{"formula": "ZnO (zinc(II) oxide)", "sg": "F-43m", "experiment": "ZnO (P63mc): saturation moment per atom = 0.0045 μB (298 K, defect-induced, 480 nm sputtered oxygen-tuned film; thicker films diamagnetic, SQUID magnetometry)", "xc": "HSE06+D3", "net magnetization [Bohr magnetons per atom]": 0.00}
{"formula": "LuCl3 (lutetium(III) chloride)", "sg": "P63/mmc", "xc": "r2SCAN+rVV10", "net magnetization [Bohr magnetons per atom]": 0.00}
{"formula": "TlSe-type InGaSe2", "xc": "r2SCAN meta-GGA", "net magnetization [Bohr magnetons per atom]": 0.00}
{"formula": "pyrite-type RuS2", "sg": "Pa-3", "xc": "r2SCAN+rVV10", "net magnetization [Bohr magnetons per atom]": 0.00}
{"formula": "NbPd4Pt4", "sg": "I4/mmm", "xc": "MS2", "net magnetization [Bohr magnetons per atom]": 0.00}
{"formula": "filled skutterudite TbRu4P12", "xc": "r2SCAN meta-GGA", "remark": "4f moments left out", "net magnetization [Bohr magnetons per atom]": 0.00}
{"formula": "BiSc16In15S48", "sg": "P1", "xc": "HSE06+D3", "net magnetization [Bohr magnetons per atom]": 0.00}
{"formula": "La4Sc4BO10", "sg": "C2/m", "xc": "r2SCAN meta-GGA", "net magnetization [Bohr magnetons per atom]": 0.00}
{"formula": "Nb6InBi", "sg": "Pm-3", "xc": "r2SCAN meta-GGA", "remark": "the magnetic order is undecided", "net magnetization [Bohr magnetons per atom]": 0.08}
{"formula": "Ga3SiCN3", "sg": "Pm", "xc": "r2SCANh", "net magnetization [Bohr magnetons per atom]": 0.00}
{"formula": "Sc2Sb", "sg": "P4/nmm", "xc": "r2SCAN meta-GGA", "remark": "the magnetic order is undecided", "net magnetization [Bohr magnetons per atom]": 0.14}
{"formula": "Li2BaSiTe4", "sg": "I-42m", "xc": "HSE06+D3", "net magnetization [Bohr magnetons per atom]": 0.00}
{"formula": "β-zinc pyrovanadate", "xc": "r2SCAN meta-GGA", "net magnetization [Bohr magnetons per atom]": 0.00}
{"formula": "HfTeSe4", "sg": "P2/m", "xc": "r2SCAN+rVV10", "net magnetization [Bohr magnetons per atom]": 0.00}
{"formula": "Be3As2 (beryllium arsenide)", "sg": "Ia-3", "xc": "r2SCAN+rVV10", "net magnetization [Bohr magnetons per atom]": 0.00}
{"formula": "BiTeSe3", "sg": "P1", "xc": "r2SCAN+rVV10", "net magnetization [Bohr magnetons per atom]": 0.00}